Computed values

Si, complex of a substitutional In atom and an interstitial Ni atom
functional: HSE06
net spin magnetic moment m_s at defect charge +1: 0 μB
net spin magnetic moment m_s at defect charge 0: 1 μB
net spin magnetic moment m_s at defect charge -1: 0 μB

TbSF in P4/nmm, tetragonal, interstitial H atom
functional: HSE06
remark: 4f levels left out
ε(1+/0) − E_v: 2.15 eV
donor ionization energy (1+/0): 0.02 eV

4H-SiC, complex of Si on the C site and a vacancy on the C sublattice
functional: HSE06
remark: Si_C–v_C(-2) can rearrange into a lower defect; Si_C–v_C can rearrange into a lower defect
ε(1-/2-) − E_v: 3.07 eV
E_c − ε(1-/2-): 0.07 eV

hexagonal WO3 in P6/mmm, (10-10) surface, ending in half a plane of WO over 2 O, from the bulk band edges
functional: HSE06
VBM depth below vacuum: 9.11 eV

tetragonal GeO2, complex of an Al atom occupying a Ge lattice site and a Ga atom occupying a Ge lattice site
functional: r²SCAN
acceptor ionization energy (0/1-): -0.03 eV
ε(1-/2-) − E_v: 0.30 eV

yavapaiite-type BaHf(PO4)2, (11-2) surface, O termination above O, O and PO
functional: r²SCAN
specific surface energy: 0.72 J m-2

HfO2 in Pca21, Cr migration by the interstitial mechanism, polar orthorhombic, charge +3, unpaired electrons: 3
functional: HSE06
migration barrier along [0 0 1]: 3.46 eV

WAs2 in C2/m, monoclinic
functional: r²SCAN
Fermi-level DOS including spin-orbit effects: 0.33 per eV per atom

SrSnF6 in Fm-3m, interstitial H
functional: r2SCAN with HSE06 band edges
ε(1+/1-) − E_v: 5.99 eV
E_c − ε(1+/1-): 2.11 eV

T-YTaO4 in I41/a, N on O's site
functional: HSE06
remark: further charges may be stable
ε(3+/2+) − E_v: 1.16 eV
E_c − ε(3+/2+): 4.90 eV
ε(2+/1+) − E_v: 1.97 eV
E_c − ε(2+/1+): 4.08 eV
ε(1+/1-) − E_v: 1.99 eV
E_c − ε(1+/1-): 4.07 eV

Ti4InN in Cmcm, orthorhombic, In and Ti on each other's sites, charge: 0
functional: r²SCAN
close anti-site pair energy: 2.13 eV

BaAu2Sb2 in P21/m, monoclinic, (11-2) surface, Au termination above Sb
functional: r2SCAN+rVV10
E_vac − E_F: 4.00 eV